boron nitride (space group F-43m, cubic), Mg–C defect pair (MgB–CB), lowest-energy structure taken separately for each charge by HSE06 (remark: a charge isn't stable at this strain; not checked against measurements) => (+1/0) transition level above the valence band maximum under +2% biaxial (001) in-plane strain, for the lowest-energy orientation -0.063 eV